Computed values

We ran PBEsol + harmonic transition-state theory on rescaled r2SCAN geometries and vibrations on C migration by the interstitial mechanism in TiSi2 [Fddd] (with a the shortest axis and c the longest, in the fastest direction, along [100]) (remark: not checked against measurements; the barrier for three-dimensional diffusion is at rougher settings) and found that its log10 of the diffusivity in m²/s (100 °C) is -20.7, its log10 of the diffusivity in m²/s (400 °C) is -14.4, its log10 of the diffusivity in m²/s (800 °C) is -11.5, its activation energy of diffusion (Arrhenius slope at 400 °C) is 1.05 eV and its log10 of the diffusion prefactor D0 in m²/s (400 °C) is -6.6.

When migration of the O interstitial in Ni₂Si [No. 62] ([001] direction, where diffusivity is lowest) is calculated with RPBE + harmonic transition-state theory on rescaled r2SCAN geometries and vibrations (remark: not checked against measurements), the log10 of the diffusivity in m²/s (100 °C) is -21.2, the log10 of the diffusivity in m²/s (400 °C) is -14.8, the log10 of the diffusivity in m²/s (800 °C) is -11.8, the activation energy of diffusion (Arrhenius slope at 400 °C) is 1.07 eV and the log10 of the diffusion prefactor D0 in m²/s (400 °C) is -6.7.

When migration of the Ar interstitial in Rh [No. 225] is calculated with PBEsol + harmonic transition-state theory on rescaled r2SCAN geometries and vibrations (remark: not checked against measurements; the small cell strains the interstitial, raising its energy; the small cell strains the saddle, raising its energy; most of the impurity would be trapped at vacancies, so a measured diffusivity would be lower), the log10 of the diffusivity in m²/s (100 °C) is -15.9, the log10 of the diffusivity in m²/s (400 °C) is -11.7, the log10 of the diffusivity in m²/s (800 °C) is -9.7, the activation energy of diffusion (Arrhenius slope at 400 °C) is 0.70 eV and the log10 of the diffusion prefactor D0 in m²/s (400 °C) is -6.4.

We ran r2SCAN+rVV10 + harmonic transition-state theory on rescaled r2SCAN geometries and vibrations on H migration by the interstitial mechanism in TaN [P-6m2] (no tunneling, in the fastest direction, along [001]) (remark: not checked against measurements) and found that its log10 of the diffusivity in m²/s (100 °C) is -28.4, its log10 of the diffusivity in m²/s (400 °C) is -18.1, its log10 of the diffusivity in m²/s (800 °C) is -13.2, its activation energy of diffusion (Arrhenius slope at 400 °C) is 1.72 eV and its log10 of the diffusion prefactor D0 in m²/s (400 °C) is -5.2.